| Compound | Space group | Functional | Result |
|---|---|---|---|
| silver scandium iodide (AgScI$_{4}$) | P2/m | r2SCAN+rVV10 | hole density-of-states effective mass 1.0 m_0; effective DOS N$_{v}$ (T = 300 K) 2.6e+19 per cm³; E(VB) − E(VB−1) 0.52 eV |
| Ni(AsF$_{6}$)$_{2}$ | P$\bar{1}$ | r2SCAN+U+rVV10 | hole density-of-states effective mass 15 m_0; effective DOS N$_{v}$ (T = 300 K) 1.4e+21 per cm³; energy separation to the next valence band of the same spin 0.04 eV |
| NiTeSe$_{2}$ | P2$_{1}$ | r2SCAN+rVV10 | hole density-of-states effective mass 2.0 m_0; effective DOS N$_{v}$ (T = 300 K) 7e+19 per cm³; E(VB) − E(VB−1) 0.41 eV |
| C$_{2}$H$_{2}$F$_{3}$KO$_{4}$S | P2$_{1}$/c | r2SCAN+rVV10 | hole density-of-states effective mass 17 m_0; effective DOS N$_{v}$ (T = 300 K) 1.7e+21 per cm³; E(VB) − E(VB−1) 0.00 eV |
| zinc iridium bromide (Zn$_{2}$IrBr$_{8}$) | C2/m | r2SCAN+rVV10 | hole density-of-states effective mass 6.7 m_0; effective DOS N$_{v}$ (T = 300 K) 4.3e+20 per cm³; energy separation to the next valence band of the same spin 0.00 eV |
| CaN$_{2}$Cl$_{2}$ | C2/m | r2SCAN+rVV10 | hole density-of-states effective mass 14 m_0; effective DOS N$_{v}$ (T = 300 K) 1.4e+21 per cm³; E(VB) − E(VB−1) 0.07 eV |
| MnCrCl6 | C2 | r2SCAN+U+rVV10 | hole density-of-states effective mass 6.2 m_0; effective DOS N$_{v}$ (T = 300 K) 3.9e+20 per cm³; energy separation to the next valence band of the same spin 0.43 eV |
| VIBr | P2$_{1}$/m | r2SCAN+U+rVV10 | hole density-of-states effective mass 11 m_0; effective DOS N$_{v}$ (T = 300 K) 8.8e+20 per cm³; energy separation to the next valence band of the same spin 0.00 eV |
| manganese iron chloride (Mn$_{3}$FeCl$_{8}$) | C2/m | r2SCAN+U+rVV10 | hole density-of-states effective mass 7.6 m_0; effective DOS N$_{v}$ (T = 300 K) 5.2e+20 per cm³; energy separation to the next valence band of the same spin 0.00 eV |
| DyIBr2 | C2/m | r2SCAN+rVV10 | hole density-of-states effective mass 1.5 m_0; effective DOS N$_{v}$ (T = 300 K) 4.5e+19 per cm³; E(VB) − E(VB−1) 0.08 eV |
| MnS6Br2 | C2/m | r2SCAN+rVV10 | hole density-of-states effective mass 4.5 m_0; effective DOS N$_{v}$ (T = 300 K) 2.4e+20 per cm³; energy separation to the next valence band of the same spin 0.00 eV |
| silver bismuth oxide (AgBiO$_{2}$) | P2$_{1}$/m | r2SCAN+rVV10 | hole density-of-states effective mass 2.6 m_0; effective DOS N$_{v}$ (T = 300 K) 1.1e+20 per cm³; E(VB) − E(VB−1) 0.38 eV |
| NaInGe$_{2}$Cl$_{8}$ | P$\bar{1}$ | r2SCAN+rVV10 | hole density-of-states effective mass 3.7 m_0; effective DOS N$_{v}$ (T = 300 K) 1.8e+20 per cm³; E(VB) − E(VB−1) 0.07 eV |
| C12H13CdNO6S2 | #4 | r2SCAN+rVV10 | hole density-of-states effective mass 3.2 m_0; effective DOS N$_{v}$ (T = 300 K) 1.4e+20 per cm³; E(VB) − E(VB−1) 0.00 eV |
| Bi(NO$_{3}$)$_{3}$ | P2$_{1}$/c | r2SCAN+rVV10 | hole density-of-states effective mass 9.6 m_0; effective DOS N$_{v}$ (T = 300 K) 7.5e+20 per cm³; E(VB) − E(VB−1) 0.00 eV |
| IrBr$_{2}$Cl | C2/m | r2SCAN+rVV10 | hole density-of-states effective mass 4.8 m_0; effective DOS N$_{v}$ (T = 300 K) 2.6e+20 per cm³; E(VB) − E(VB−1) 0.09 eV |
| platinum rhodium oxide (Pt$_{2}$RhO$_{6}$) | C2/m | r2SCAN+rVV10 | hole density-of-states effective mass 2.4 m_0; effective DOS N$_{v}$ (T = 300 K) 9.3e+19 per cm³; energy separation to the next valence band of the same spin 0.05 eV |
| OsBr$_{5}$Cl | P$\bar{1}$ | r2SCAN+rVV10 | hole density-of-states effective mass 1.8 m_0; effective DOS N$_{v}$ (T = 300 K) 5.9e+19 per cm³; energy separation to the next valence band of the same spin 0.21 eV |
| copper zirconium sulfide (Cu$_{2}$ZrS$_{3}$) | P2$_{1}$/m | r2SCAN+rVV10 | hole density-of-states effective mass 2.8 m_0; effective DOS N$_{v}$ (T = 300 K) 1.1e+20 per cm³; E(VB) − E(VB−1) 0.37 eV |
| BSe (boron monoselenide) | Fmm2 | r2SCAN+rVV10 | hole density-of-states effective mass 1.1 m_0; effective DOS N$_{v}$ (T = 300 K) 3.1e+19 per cm³; E(VB) − E(VB−1) 0.51 eV |
| hafnium tin sulfide (HfSnS$_{4}$) | C2/m | r2SCAN+rVV10 | hole density-of-states effective mass 2.5 m_0; effective DOS N$_{v}$ (T = 300 K) 9.8e+19 per cm³; E(VB) − E(VB−1) 0.13 eV |
| GdPSe$_{2}$S$_{2}$ | P$\bar{1}$ | r2SCAN+rVV10 | hole density-of-states effective mass 3.2 m_0; effective DOS N$_{v}$ (T = 300 K) 1.4e+20 per cm³; energy separation to the next valence band of the same spin 0.48 eV |
| TaOI$_{2}$ | C2/m | r2SCAN+rVV10 | hole density-of-states effective mass 3.8 m_0; effective DOS N$_{v}$ (T = 300 K) 1.8e+20 per cm³; E(VB) − E(VB−1) 0.26 eV |
| Cd(NH$_{2}$)I | Pmma | r2SCAN+rVV10 | hole density-of-states effective mass 1.0 m_0; effective DOS N$_{v}$ (T = 300 K) 2.6e+19 per cm³; E(VB) − E(VB−1) 0.48 eV |
| SbSeS$_{5}$ | P1 | r2SCAN+rVV10 | hole density-of-states effective mass 6.1 m_0; effective DOS N$_{v}$ (T = 300 K) 3.8e+20 per cm³; E(VB) − E(VB−1) 0.07 eV |
| HfSiTe$_{4}$ | Cmc2$_{1}$ | r2SCAN+rVV10 | hole density-of-states effective mass 0.58 m_0; effective DOS N$_{v}$ (T = 300 K) 1.1e+19 per cm³; E(VB) − E(VB−1) 0.23 eV |
| AgSeO3 | C2/m | r2SCAN+rVV10 | hole density-of-states effective mass 5.3 m_0; effective DOS N$_{v}$ (T = 300 K) 3.1e+20 per cm³; energy separation to the next valence band of the same spin 0.04 eV |
| AgSO$_{4}$·H$_{2}$O | P$\bar{1}$ | r²SCAN | hole density-of-states effective mass 12 m_0; effective DOS N$_{v}$ (T = 300 K) 1.1e+21 per cm³; energy separation to the next valence band of the same spin 0.01 eV |
| AgPSe$_{4}$ | C2/c | r2SCAN+rVV10 | hole density-of-states effective mass 0.67 m_0; effective DOS N$_{v}$ (T = 300 K) 1.4e+19 per cm³; E(VB) − E(VB−1) 0.78 eV |
| α-molybdenum trichloride | C2/m | r2SCAN+U+rVV10 | hole density-of-states effective mass 3.2 m_0; effective DOS N$_{v}$ (T = 300 K) 1.5e+20 per cm³; energy separation to the next valence band of the same spin 0.20 eV |
| ZnSb$_{2}$O$_{3}$Cl$_{2}$ | Pnma | r2SCAN+rVV10 | hole density-of-states effective mass 6.6 m_0; effective DOS N$_{v}$ (T = 300 K) 4.2e+20 per cm³; E(VB) − E(VB−1) 0.00 eV |
| BiS2 | C2/m | r2SCAN+rVV10 | hole density-of-states effective mass 0.99 m_0; effective DOS N$_{v}$ (T = 300 K) 2.5e+19 per cm³; E(VB) − E(VB−1) 0.02 eV |